B3LYP-D4/C-PCM run on third stable intermediate on the aqueous HF pathway for Zr-O bond breaking in Zr(OH)3-OZr(OH)3 as a cluster model of ZrO2, 4 further explicit waters, etchant at 1 mol/L, a path on which the metal first binds the new group; at this point: with the bond whole and a new group other than water on the metal finished: Zr-O distance (bond to the leaving group) = 2.427 Å, Zr-F distance (new bond) = 2.022 Å, angle between the new bond and the bond to the leaving group = 76 degrees
B3LYP-D4/C-PCM run on intermediate 1 in the scission of the Zr-O bond of ZrO2 (cluster model Zr(OH)3-OZr(OH)3) by the HF2⁻ anion in an aqueous medium, 2 further explicit waters, etchant at 1 mol/L, a path on which the metal first binds the new group; at this point: with the bond whole and a new group other than water on the metal finished: Zr-O distance (bond to the leaving group) = 1.983 Å, Zr-F distance (new bond) = 2.034 Å, angle between the new bond and the bond to the leaving group = 99 degrees